DFT results

[r²SCAN] tetragonal Tm2GaAs2 in P4/nmm, #129: crystal density = 8.35 g/cm^3, energy above the lowest-energy combination of other phases = 146 meV/atom, total density of states (TDOS) at EF = 0.19 per eV per atom
[r²SCAN] HfTa2As in Cmcm: formation enthalpy = -0.58 eV atom⁻¹
[Boltzmann equation in PET-MAD, on a structure that the potential relaxed and DFT didn't] orthorhombic Zn2InGe2N5 in C2221, #20, temperature: 300, grain: 20: average lattice thermal conductivity at 300 K for a grain size of 20 nm (BTE, machine-learning potential) = 5.64 W/m·K
[optB86b-vdW] orthorhombic Sr3Ir in Cmcm, #63: crystal density = 5.42 g/cm^3, energy above the lowest-energy combination of other phases = 2 meV/atom, total density of states (TDOS) at EF = 0.62 per eV per atom